InPt2Y(010) surface (space group P21/m), 10.9 Å film by SOGGA (remark: doubtful) -> DOS within ~0.2 eV of E_F 0.526 states/eV per atom
Hf4AuZnC2 (space group P-6m2), (11-20) surface, 8.1 Å film by r2SCAN+SOC -> DOS within ~0.2 eV of E_F 0.544 states/eV per atom
Ag2La2SiSn(11-20) surface (space group P3m1), 7.0 Å film by SG4 -> DOS within ~0.2 eV of E_F 0.685 states/eV per atom
OV(001) surface (space group P4/nmm), 4.5 Å film by PBEsol -> DOS within ~0.2 eV of E_F 0.942 states/eV per atom, spin polarization near the Fermi level 19.84 %